With DFT (r2SCAN), we obtain for an AlFeLa3S7(10-10) slab (P63) (top layer half a layer of Fe, then S) a computed gap at face of 0.78 eV.